hybrid DFT (HSE06) predicts that PtCu2In [I-4m2] has a calculated electronic band gap of 0.00 eV. rVV10 predicts that trigonal Zr4CSb2P [P-3m1, #164] has an average volume per atom of 20.1 Å³ per atom. DFT (PBEsol) gives trigonal GaBNP [P3m1, #156] a calculated electronic band gap of 0.44 eV. PET-OMAD-S (machine-learned potential) gives cubic PdPt6Mg [Fm-3m, #225] an average volume per atom of 14.9 Å³ per atom. DFT (PBEsol) predicts that tetragonal Ga4BP5 [I-4, #82] has a low-frequency dielectric constant of 12.7. PET-OMat-S (machine-learned potential) gives Ta3VRh4 [I4/mmm] an aggregate shear-wave velocity V_S of 2.409 km s⁻¹ and a Debye temperature Θ_D from the average sound velocity of 323.6 K. BEEF-vdW gives triclinic Sn2WZrSe4S4 [P-1, #2] (remark: doubtful: the cell and its end members may not have kept one structure) an energy of mixing ΔE_mix (reference states: ZrWSn2S8 and ZrWSn2Se8, both in space group C2/m) of -0.068 meV atom⁻¹. DFT (PBEsol) gives monoclinic ZrHf3N4Se2 [Cm, #8] an orientationally averaged effective hole mass (harmonic average) of 0.387 m_e, a Hill shear modulus of 85.34 GPa, a Young's modulus (Voigt–Reuss–Hill average) of 218.6 GPa, a max. Γ phonon freq. (computed cell) of 676.9 1/cm, an energy of mixing ΔE_mix (reference states: Hf2N2Se and Zr2N2Se, both in space group P-3m1) of 0.198 meV atom⁻¹ and a VRH Poisson's ratio of 0.281. PBEsol+DMFT gives tetragonal NiYSiN [P4/nmm, #129] a maximum long-time d-shell magnetic moment in the paramagnetic phase of 0.060 Bohr magnetons, a largest instantaneous d-shell magnetic moment of 0.978 Bohr magnetons and a quasiparticle mass enhancement 1/Z of 1.130. TPSSh predicts that rhombohedral YLi2RbCl6 [R-3, #148] (under +3.6% shear between [0001] and [1-100]) has a calculated electronic band gap of 6.36 eV. PET-OMat-S (machine-learned potential) predicts that orthorhombic Cu3Rh [Cmmm, #65] has a Hill shear modulus of 55.71 GPa, a Young's modulus (Voigt–Reuss–Hill average) of 150.5 GPa, a VRH Poisson's ratio of 0.351, a longitudinal acoustic velocity (polycrystalline average) of 4.992 km s⁻¹, an aggregate shear-wave velocity V_S of 2.392 km s⁻¹ and a Debye temperature Θ_D from the average sound velocity of 344.9 K. DFT (PBEsol) gives trigonal Hg5ZnSe4Te2 [P3m1, #156] a Hill shear modulus of 14.08 GPa, a Young's modulus (Voigt–Reuss–Hill average) of 38.46 GPa, a second-order elastic constant C11 of 64.98 GPa, a second-order elastic constant C12 of 40.57 GPa, a second-order elastic constant C13 of 34.25 GPa and a second-order elastic constant C33 of 84.41 GPa.